Calculated properties

diffusion of the pair of substitutional Si and a vacancy on Ni sites in bulk CsCl-type NiAl by DFT-r2SCAN (remark: not checked against measurements; the defect's lowest form includes an antisite, and might come apart; a path might leave an antisite behind) -> E_mig 2.51 eV
hexagonal TaN (P-6m2), vacancy-assisted Bi migration, on Ta's site, paired with a vacancy of Ta by PBEsol on r2SCAN geometries (remark: not checked against measurements; a structure wasn't relaxed in its final electronic state; activation energies built on it missed their lab check) -> barrier to migration parallel to the (001) plane 3.96 eV, upper bound on the barrier to 3D long-range migration, E_m 4.27 eV, maximum saddle-point energy of the dopant-moving jumps, with the lowest dopant–vacancy pair as zero 1.96 eV
cubic AlIr (Pm-3m), vacancy-assisted Hf migration, on Al's site, paired with a vacancy of Al by PBEsol on r2SCAN geometries (remark: not checked against measurements; activation energies built on it missed their lab check) -> migration energy for three-dimensional diffusion 3.48 eV, maximum saddle-point energy of the dopant-moving jumps, with the lowest dopant–vacancy pair as zero 3.48 eV
cubic AlRh (Pm-3m), vacancy-assisted Na migration, on Rh's site, paired with a vacancy of Rh by DFT-r2SCAN (remark: not checked against measurements; an upper bound; activation energies built on it missed their lab check) -> migration energy for three-dimensional diffusion 3.56 eV, maximum saddle-point energy of the dopant-moving jumps, with the lowest dopant–vacancy pair as zero 1.58 eV
cubic CoSi2 (Fm-3m), vacancy-assisted Ir migration, on Co's site, paired with a vacancy of Co by optB86b-vdW on r2SCAN geometries (remark: not checked against measurements; an upper bound; activation energies built on it missed their lab check) -> migration energy for three-dimensional diffusion 2.29 eV, maximum saddle-point energy of the dopant-moving jumps, with the lowest dopant–vacancy pair as zero 1.72 eV
Si adatom on the Si-terminated (112) surface of C11b WSi2, top atoms shifted to the lowest form found in the cut's own cell by RPBE (remark: the same calculation in r2SCAN missed its lab check on pure metals' adatoms; this form of the face wouldn't be stable in equilibrium) -> E_m∥, migration barrier in the [11-1] direction 0.76 eV, diffusion barrier E_m perpendicular to [11-1] 0.50 eV
HfC (Fm-3m), Mo migration by the interstitial mechanism by DFT-r2SCAN (remark: not checked against measurements) -> migration energy for three-dimensional diffusion 0.91 eV, solution energy at the highest saddle point, relative to bulk Mo 10.67 eV
diffusion of the pair of substitutional Mg and a vacancy on Ti sites in bulk C54 TiSi2 by DFT-r2SCAN (remark: not checked against measurements) -> E_mig 4.00 eV
hexagonal MoC (P-6m2), vacancy-assisted Ge migration, on Mo's site, paired with a vacancy of Mo by PBEsol on r2SCAN geometries (remark: not checked against measurements; a lower resting form in this method isn't counted; activation energies built on it missed their lab check) -> barrier to migration parallel to the (001) plane 2.88 eV, upper bound on the barrier to 3D long-range migration, E_m 3.41 eV, maximum saddle-point energy of the dopant-moving jumps, with the lowest dopant–vacancy pair as zero 0.30 eV
diffusion of the pair of substitutional S and a vacancy on Sc sites in bulk L12 Al3Sc by DFT-r2SCAN (remark: not checked against measurements; a path might leave an antisite behind; may depend on the cell's width) -> E_mig 3.22 eV
RhSi (Pnma), Ag migration by the interstitial mechanism, axes b < a < c by optB86b-vdW on r2SCAN geometries (remark: not checked against measurements) -> energy barrier for migration parallel to [010] 0.82 eV, barrier to migration parallel to the (100) plane 1.45 eV, migration energy for three-dimensional diffusion 1.65 eV, solution energy at the highest saddle point, relative to bulk Ag 4.64 eV, E_int − E_min, with E_int for the true interstitial and E_min for the lowest-energy form, on a host site 0.82 eV, activation energy for migration as a true interstitial, with no stop on a host atom's site 1.85 eV
wurtzite BeO, interstitial B diffusion, path: the lowest for long-range travel, charge +3 by DFT-r2SCAN (remark: depends on the cell's size; not checked against measurements) -> E_mig 1.81 eV, pressure derivative of the migration barrier, dE_m/dP 7.4 Å^3, strain derivative of the migration barrier for biaxial strain in the (001) plane (tensile positive) -161 meV/%, lower limit over orientations of the slope of hopping barrier versus tensile strain, uniaxial loading along [100] -99 meV/%, largest (most positive) strain coefficient of the migration energy among orientations, under uniaxial tension along [100] -36 meV/%
cubic TiRu (Pm-3m), vacancy-assisted Hf migration, starting from Hf on Ru's site and a vacancy of Ru, whose lowest pair has Hf moved to Ti's site by DFT-r2SCAN (remark: not checked against measurements; a structure wasn't relaxed in its final electronic state; an upper bound; activation energies built on it missed their lab check) -> migration energy for three-dimensional diffusion 4.59 eV, maximum saddle-point energy of the dopant-moving jumps, with the lowest dopant–vacancy pair as zero 1.84 eV
diffusion of the pair of substitutional Cu and a vacancy on Ti sites along the Σ5 (210)[001] symmetric tilt grain boundary in rock-salt TiN by DFT-PBEsol (remark: not checked against measurements; may depend on the cell's width) -> barrier height for diffusive migration along [1-20] 3.26 eV, excess migration barrier over bulk for the easiest direction 0.11 eV, migration barrier in the easiest direction minus the bulk's, plus the segregation energy -1.12 eV
diffusion of the interstitial O along the coincidence interface of B20 CoSi(001) with Ti-terminated TiN(111), matched at 6:15 surface cells, rotated by 0°, TiN strained by 1.5% and -2.4% by DFT-r2SCAN (remark: this method missed its lab check; an idealized interface; the host has moments that may be an artifact; not relaxed in its magnetic state; r2SCAN probably overstates its magnetism; the interface was relaxed in a higher electronic state) -> barrier height for diffusive migration along [100] 1.82 eV, barrier height for diffusive migration along [010] 2.14 eV, excess migration barrier over bulk for the easiest direction 0.71 eV, migration barrier in the easiest direction minus the bulk's, plus the segregation energy -3.30 eV
hexagonal Pd2Si (P-62m), vacancy-assisted Bi migration, on Pd's site, paired with a vacancy of Pd by RPBE on r2SCAN geometries (remark: not checked against measurements; activation energies built on it missed their lab check) -> barrier to migration parallel to the (001) plane 1.18 eV, upper bound on the barrier to 3D long-range migration, E_m 2.26 eV, maximum saddle-point energy of the dopant-moving jumps, with the lowest dopant–vacancy pair as zero 1.15 eV
cubic Au (Fm-3m), vacancy-assisted Ni migration, on Au's site, paired with a vacancy of Au by PBEsol on r2SCAN geometries (remark: not checked against measurements) -> migration energy for three-dimensional diffusion 0.93 eV, maximum saddle-point energy of the dopant-moving jumps, with the lowest dopant–vacancy pair as zero 0.93 eV, solute–vacancy binding enthalpy at 0 K (positive when the pair is bound) 0.03 eV
cubic Al2Pt (Fm-3m), vacancy-assisted Mg migration, on Al's site, paired with a vacancy of Al by RPBE on r2SCAN geometries (remark: not checked against measurements; activation energies built on it missed their lab check) -> migration energy for three-dimensional diffusion 0.87 eV, maximum saddle-point energy of the dopant-moving jumps, with the lowest dopant–vacancy pair as zero 0.41 eV
hexagonal WC (P-6m2), vacancy-assisted vanadium migration, on W's site, paired with a vacancy of W by RPBE on r2SCAN geometries (remark: not checked against measurements; activation energies built on it missed their lab check) -> barrier to migration parallel to the (001) plane 3.58 eV, upper bound on the barrier to 3D long-range migration, E_m 4.03 eV, maximum saddle-point energy of the dopant-moving jumps, with the lowest dopant–vacancy pair as zero 2.68 eV
o-HfO2 (Pca21), Va(O)-mediated S(O) diffusion, path: the lowest for long-range travel along one line, charge 0 by DFT-PBEsol (remark: not checked against measurements) -> E_mig 2.61 eV
hexagonal AlTi2C (P63/mmc), vacancy-assisted La migration, on Al's site, paired with a vacancy of Al by RPBE on r2SCAN geometries (remark: not checked against measurements; activation energies built on it missed their lab check) -> barrier to migration parallel to the (001) plane 0.61 eV, maximum saddle-point energy of the dopant-moving jumps, with the lowest dopant–vacancy pair as zero 0.13 eV
Al (Fm-3m), Y migration by the vacancy mechanism, on Al's site, paired with a vacancy of Al by PBEsol on r2SCAN geometries (remark: not checked against measurements) -> migration energy for three-dimensional diffusion 0.48 eV, maximum saddle-point energy of the dopant-moving jumps, with the lowest dopant–vacancy pair as zero 0.39 eV, solute–vacancy binding enthalpy at 0 K (positive when the pair is bound) 0.12 eV
TiC (Fm-3m), Sc migration by the vacancy mechanism, on Ti's site, paired with a vacancy of Ti by PBEsol on r2SCAN geometries (remark: not checked against measurements; an upper bound; a lower path may be missing; activation energies built on it missed their lab check) -> migration energy for three-dimensional diffusion 6.55 eV, maximum saddle-point energy of the dopant-moving jumps, with the lowest dopant–vacancy pair as zero 3.99 eV
diffusion of the interstitial F in bulk NiSi2 by DFT-r2SCAN (remark: this method missed its lab check) -> E_mig 0.98 eV